Simulation summary

Crystal & System & Method & Remark & Dissociation energy at 0 K [eV] \\
\hline
gas-phase dissociation HfCl3(NMe2) → HfCl3 + NMe2 & - & CCSD(T)//ωB97X-D3(BJ) & not checked against measurements & 4.28 \\
gas-phase dissociation MnCp(OH) → Mn(OH) + Cp & - & ωB97M-V//ωB97X-D3(BJ) & not checked against measurements & 3.34 \\
the gas-phase dissociation InCl2(NEtMe) → InCl(NEtMe) + Cl & - & B2GP-PLYP-D3(BJ)//ωB97X-D3(BJ) & not checked against measurements & 3.63 \\
gas-phase dissociation tBuBr → CH3CBrCH3 + CH3 & parent molecule: tert-butyl bromide & CCSD(T)//ωB97X-D3(BJ) & not checked against measurements & 3.75 \\
the gas-phase dissociation SiHFI → SiHF + I & - & r²SCAN-D4//ωB97X-D3(BJ) & not checked against measurements & 2.28 \\
the gas-phase dissociation SnMe2(CF3) → SnMe2 + CF3 & - & B2GP-PLYP-D3(BJ)//ωB97X-D3(BJ) & not checked against measurements & 1.63 \\
the gas-phase dissociation SiHI2 → SiI2 + H & - & CCSD(T)//ωB97X-D3(BJ) & not checked against measurements & 2.10 \\
gas-phase dissociation Ru(EtCp)Me(CO)2 → Ru(EtCp)Me(CO) + CO & - & r²SCAN-D4//ωB97X-D3(BJ) & not checked against measurements & 2.34 \\
the gas-phase dissociation InH2(NH3) → InH(NH3) + H & - & ωB97M-V//ωB97X-D3(BJ) & not checked against measurements & 1.67 \\
removal of one fluorine atom from an isolated AlF(OH)$_{2}$ molecule to leave Al(OH)$_{2}$ & - & ωB97M-V//ωB97X-D3(BJ) & not checked against measurements & 6.78 \\
removal of one bromine atom from an isolated CoClBr molecule to leave CoCl & - & r²SCAN-D4//ωB97X-D3(BJ) & not checked against measurements & 3.79 \\
the gas-phase dissociation TiOF2 → TiOF + F & - & PBE0-D3(BJ)//ωB97X-D3(BJ) & not checked against measurements & 6.19 \\
gas-phase dissociation HNEtMe → NEtMe + H & parent molecule: ethylmethylamine & ωB97M-V//ωB97X-D3(BJ) & not checked against measurements & 3.91 \\
removal of one oxygen atom from an isolated MoO(NH$_{2}$)$_{2}$ molecule to leave Mo(NH$_{2}$)$_{2}$ & - & ωB97M-V//ωB97X-D3(BJ) & not checked against measurements; a ground state's spin is unsure & 6.53 \\
removal of one hydrogen atom from an isolated Zr(O)H$_{2}$ molecule to leave Zr(O)H & - & B2GP-PLYP-D3(BJ)//ωB97X-D3(BJ) & not checked against measurements & 2.88 \\
reaction Ta(NH$_{2}$)$_{3}$(g) → Ta(NH$_{2}$)$_{2}$(g) + NH$_{2}$(g) & - & CCSD(T)//ωB97X-D3(BJ) & not checked against measurements & 4.29 \\
gas-phase dissociation Y(OMe)2 → Y(OMe) + OCH3 & - & PBE0-D3(BJ)//ωB97X-D3(BJ) & not checked against measurements & 4.41 \\
gas-phase dissociation Sn(vinyl)4 → Sn(vinyl)3 + C2H3 & - & ωB97M-V//ωB97X-D3(BJ) & not checked against measurements & 3.27 \\
the gas-phase dissociation HfMeCl → HfCl + CH3 & - & PBE0-D3(BJ)//ωB97X-D3(BJ) & not checked against measurements & 3.12 \\
the gas-phase dissociation Ru(cod)(CO)3 → Ru(cod)(CO)2 + CO & cod: 1,5-cyclooctadiene & PBE0-D3(BJ)//ωB97X-D3(BJ) & not checked against measurements & 1.53 \\
gas-phase dissociation ZnCl(OEt) → Zn(OEt) + Cl & - & B2GP-PLYP-D3(BJ)//ωB97X-D3(BJ) & not checked against measurements & 4.42 \\
reaction Mo(CO)(NH$_{3}$)(g) → Mo(CO)(g) + NH$_{3}$(g) & - & PBE0-D3(BJ)//ωB97X-D3(BJ) & not checked against measurements & 1.17 \\
gas-phase dissociation Ir(allyl)(CO)2 → Ir(allyl)(CO) + CO & - & PBE0-D3(BJ)//ωB97X-D3(BJ) & not checked against measurements & 2.68 \\
removal of one hydrogen atom from an isolated SnHCl$_{3}$ molecule to leave SnCl$_{3}$ & - & B2GP-PLYP-D3(BJ)//ωB97X-D3(BJ) & not checked against measurements & 2.84 \\